Compound, Space group, System, Theory, Adsorption energy of H in the RPA [eV]
ordered TiGe0.5Si1.5 (113), Amm2, sites: 1, "RPA, on RPBE's structures", -0.20